Calculated properties

TiGeO4 in Cmcm by r2SCAN => net magnetization 0.0 μB/atom
MgAuGe in F4̄3m, No. 216 by PBE => net magnetization 0.0 μB/atom